RbPbAsO4 (P21/m, #11) by HSE06 -> theoretical smallest direct gap 4.37 eV
NdFeGe2 (P21/m) by LDA -> shear modulus μ 66 GPa, Young's modulus E 167 GPa
BaCo2(AsO4)2 (P-3, #147) by r²SCAN+U -> net spin moment 0.00 μ_B/atom
LiCu2Ga4 (P4/mmm) by r2SCAN -> ρph(300 K) along the best-conducting direction (r2SCAN, SOC-corrected where applicable) 7.30 μΩ·cm